Calculated properties

cubic SiC2N4(110)/hexagonal TlInS2(0001) heterojunction by r²SCAN+rVV10 with HSE06 band edges => barrier height for holes going from SiC2N4 to TlInS2 -2.16 eV, barrier height for electrons going from TlInS2 to SiC2N4 2.62 eV
orthorhombic InVO4(011)/orthorhombic InS(101) heterojunction by r²SCAN+rVV10 with HSE06 band edges => barrier height for holes going from InVO4 to InS -2.81 eV, barrier height for electrons going from InS to InVO4 -0.05 eV
P-4m2 HgCdTe2(112) [zincblende (110)] on Fm-3m ZrO2(110) by r²SCAN+rVV10 with HSE06 band edges => barrier height for holes going from HgCdTe2 to ZrO2 2.95 eV, barrier height for electrons going from ZrO2 to HgCdTe2 -1.62 eV
P42/mnm RuIn3(101) on Pm-3m RbAu(110) by r²SCAN+rVV10 with HSE06 band edges => barrier height for holes going from RuIn3 to RbAu 0.28 eV, barrier height for electrons going from RbAu to RuIn3 0.66 eV
fluorite CaF2(111)/trigonal BiPO4(0001) heterojunction by r²SCAN+rVV10 with HSE06 band edges => barrier height for holes going from CaF2 to BiPO4 -2.29 eV
P-4m2 InGaSb2(100) [zincblende (110)] on I-42d ZnGeAs2(110) by r²SCAN+rVV10 with HSE06 band edges => barrier height for holes going from InGaSb2 to ZnGeAs2 0.16 eV, barrier height for electrons going from ZnGeAs2 to InGaSb2 -0.75 eV
rhombohedral Ba2NF(0001)/trigonal SrMg2N2(0001) heterojunction by r²SCAN+rVV10 with HSE06 band edges => barrier height for holes going from Ba2NF to SrMg2N2 0.08 eV, barrier height for electrons going from SrMg2N2 to Ba2NF -1.03 eV
cubic ZnSe(110)/orthorhombic KO(110) heterojunction by r²SCAN+rVV10 with HSE06 band edges => barrier height for holes going from ZnSe to KO -0.53 eV, barrier height for electrons going from KO to ZnSe -2.43 eV
cubic K2PdCl6(111)/hexagonal MoTe2(0001) heterojunction by r²SCAN+rVV10 with HSE06 band edges => barrier height for holes going from K2PdCl6 to MoTe2 -1.61 eV, barrier height for electrons going from MoTe2 to K2PdCl6 -0.68 eV
R-3m TlBiS2(01-12) on P63mc ZnS(10-10) [4H polytype] by r²SCAN+rVV10 with HSE06 band edges => barrier height for holes going from TlBiS2 to ZnS 1.08 eV
tetragonal InGaP2(100) [zincblende (110)]/cubic GaAs(110) heterojunction by r²SCAN+rVV10 with HSE06 band edges (remark: not checked against measurements) => barrier height for holes going from InGaP2 to GaAs -0.41 eV, barrier height for electrons going from GaAs to InGaP2 0.07 eV; vs measured: the interface of GaAs with Ga0.5In0.5P: conduction band offset = 80 meV (Ga0.5In0.5P's edge is the higher, composition x about 0.5, photoluminescence); the interface of In0.5Ga0.5P with GaAs: valence band offset = 0.24 eV (in size, capacitance profiling)
tetragonal CdSnP2(110)/cubic CuI(110) heterojunction by HSE06 (remark: not checked against measurements) => barrier height for holes going from CdSnP2 to CuI -0.27 eV, barrier height for electrons going from CuI to CdSnP2 -1.61 eV
cubic CdTe(110)/cubic InP(110) heterojunction by r²SCAN+rVV10 with HSE06 band edges => barrier height for holes going from CdTe to InP 0.04 eV, barrier height for electrons going from InP to CdTe -0.05 eV
Cmce LaOS(111) on Pnma BaSi2O5(100) by r²SCAN+rVV10 with HSE06 band edges => barrier height for holes going from LaOS to BaSi2O5 3.59 eV, barrier height for electrons going from BaSi2O5 to LaOS -0.57 eV
orthorhombic MoO3(100)/tetragonal BaS3(100) heterojunction by r²SCAN+rVV10 with HSE06 band edges => barrier height for holes going from MoO3 to BaS3 -2.81 eV, barrier height for electrons going from BaS3 to MoO3 -2.06 eV
hexagonal CaAgP(0001)/trigonal TiS2(0001) heterojunction by r²SCAN+rVV10 with HSE06 band edges => barrier height for holes going from CaAgP to TiS2 0.55 eV, barrier height for electrons going from TiS2 to CaAgP 0.07 eV
cubic CsCl(110)/tetragonal BaSrTi2O6(100) [perovskite (110)] heterojunction by r²SCAN+rVV10 with HSE06 band edges => barrier height for holes going from CsCl to BaSrTi2O6 -0.45 eV, barrier height for electrons going from BaSrTi2O6 to CsCl 2.83 eV
trigonal Se(10-10)/tetragonal AgGaS2(110) heterojunction by r²SCAN+rVV10 with HSE06 band edges => barrier height for holes going from Se to AgGaS2 0.35 eV, barrier height for electrons going from AgGaS2 to Se -0.34 eV
F-43m BN(100) on P4/nmm TmOI(001) by r²SCAN+rVV10 with HSE06 band edges (remark: 4f levels left out) => barrier height for holes going from BN to TmOI -3.51 eV, barrier height for electrons going from TmOI to BN -1.73 eV
I-42m Cu2ZnSiTe4(110) on Pm-3m Ca3SnO(110) by r²SCAN+rVV10 with HSE06 band edges => barrier height for holes going from Cu2ZnSiTe4 to Ca3SnO -0.74 eV, barrier height for electrons going from Ca3SnO to Cu2ZnSiTe4 -0.10 eV
cubic PbTiO3(100)/tetragonal Cu2CdSnS4(001) heterojunction by r²SCAN+rVV10 with HSE06 band edges => barrier height for holes going from PbTiO3 to Cu2CdSnS4 -0.59 eV, barrier height for electrons going from Cu2CdSnS4 to PbTiO3 1.04 eV
Pm-3m KTaO3(110) on Ima2 Sr2In2O5(100) by r²SCAN+rVV10 with HSE06 band edges => barrier height for holes going from KTaO3 to Sr2In2O5 -1.67 eV, barrier height for electrons going from Sr2In2O5 to KTaO3 -0.54 eV
Pnma GeSe(100) on Fm-3m BaO(100) by r²SCAN+rVV10 with HSE06 band edges => barrier height for holes going from GeSe to BaO 0.77 eV, barrier height for electrons going from BaO to GeSe -1.13 eV
chalcopyrite MgGeAs2(110)/tetragonal CdGeAs2(110) heterojunction, coincidence cell 3 by HSE06 (remark: this method missed its lab check) => barrier height for holes going from MgGeAs2 to CdGeAs2 -0.28 eV, barrier height for electrons going from CdGeAs2 to MgGeAs2 0.79 eV
cubic CdS(110)/cubic AlAs(110) heterojunction by HSE06 => barrier height for holes going from CdS to AlAs -1.09 eV
TiO2(110) [P42/mnm]/cubic GaSb(110) heterojunction by r²SCAN+rVV10 with HSE06 band edges => barrier height for holes going from TiO2 to GaSb -2.41 eV, barrier height for electrons going from GaSb to TiO2 0.35 eV
Fddd Sc2S3(001) on P63/mmc BN(0001) by r²SCAN+rVV10 with HSE06 band edges => barrier height for holes going from Sc2S3 to BN 1.06 eV, barrier height for electrons going from BN to Sc2S3 -2.52 eV
orthorhombic LaScO3(111)/rhombohedral RbHoSe2(10-14) heterojunction by r²SCAN+rVV10 with HSE06 band edges (remark: 4f levels left out) => barrier height for holes going from LaScO3 to RbHoSe2 -2.18 eV, barrier height for electrons going from RbHoSe2 to LaScO3 1.10 eV
P-4m2 InGaP2(112) [zincblende (110)] on Fd-3m Si(110), fit 2 by r²SCAN+rVV10 (remark: not checked against measurements) => barrier height for holes going from InGaP2 to Si -0.19 eV, barrier height for electrons going from Si to InGaP2 0.45 eV
P-4m2 AlInAs2(112) [zincblende (110)] on I41/amd ScVO4(101) by r²SCAN+rVV10 with HSE06 band edges => barrier height for holes going from AlInAs2 to ScVO4 3.50 eV, barrier height for electrons going from ScVO4 to AlInAs2 0.76 eV
orthorhombic SrCaSi(100)/cubic GaN(110) heterojunction by r²SCAN+rVV10 with HSE06 band edges => barrier height for holes going from SrCaSi to GaN 1.91 eV, barrier height for electrons going from GaN to SrCaSi -0.26 eV
tetragonal Cu2WS4(001)/tetragonal BaSrTi2O6(110) [perovskite (100)] heterojunction by r²SCAN+rVV10 with HSE06 band edges => barrier height for holes going from Cu2WS4 to BaSrTi2O6 0.15 eV, barrier height for electrons going from BaSrTi2O6 to Cu2WS4 -0.85 eV